First-principles data

freestanding HfO2 membrane with (101) faces and 8 cation layers, derived from the tetragonal P42/nmc polymorph, 4 oxygen per 45 Å² of each face exchanged for 2 fluorine apiece, indices for lattice parameters 3.6, 3.6 and 5.2 Å by r2SCAN+rVV10 (remark: not checked against measurements; it may have no barrier to the lower form; only metastable) -> mean bond length of O bound to 3 cations (at the face with the higher vacuum level) 2.07 Å, mean Bader charge of O bound to 3 cations (at the face with the higher vacuum level) -1.28 e, mean bond length of O bound to 4 cations (at the face with the higher vacuum level) 2.23 Å, mean Bader charge of O bound to 4 cations (at the face with the higher vacuum level) -1.32 e